Compound & System & Functional & Remark & Result \\
\hline
clean Si(001)-(2×1) with one top-layer C neighbour that is not bonded to the reaction site, at the nearest like site & reaction SiH3CH3(g) → SiH2CH3* + H* (dissociative adsorption) at the two atoms of one dimer (bare Si and bare Si), surface supercell of 2.36 nm² & r2SCAN+rVV10 & - & zero-point energy correction to the activation energy from the adsorbed state -0.01 eV; ΔE_ZPE of the TS with respect to the separated reactants 0.01 eV; ZPE shift of the initial-state adsorption energy (before reaction) 0.03 eV; zero-point vibrational energy (ZPVE) correction to the reaction energy of the product relative to the separated reactants 0.05 eV \\
dried non-crystalline SiO2 featuring exposed, strained Si sites and free OH groups at an areal density of 1.4 nm⁻² & (tert-butyl)phosphine adsorbed, supercell area of 1.45 nm² & r2SCAN+rVV10 & not checked against measurements; one patch of a glass that a learned potential made; the slab has a lower form & ΔE_ads for the molecularly adsorbed state (negative = stable) -1.27 eV \\